Simulation summary

r²SCAN+rVV10 run on (100)-oriented Ba₃NPo surface [Pm-3m, No. 221] finished: surface energy γ = 0.29 J/m^2